Computed values

Compound, Symmetry, Method, Result
orthorhombic TaWMo, "Amm2, orthorhombic", r²SCAN, a-axis length 3.200 Å; b 4.524 Å; c-axis lattice parameter 13.59 Å; mass per unit volume 15.56 g/cm³; mean nearest-neighbor separation 2.755 Å
orthorhombic Cd2Zn2S3Se, "Amm2, orthorhombic", r²SCAN, a-axis length 3.990 Å; b 8.035 Å; c-axis lattice parameter 11.54 Å; mass per unit volume 4.766 g/cm³; mean nearest-neighbor separation 2.415 Å; average distance d_avg from Zn to the 4 nearest atoms 2.385 Å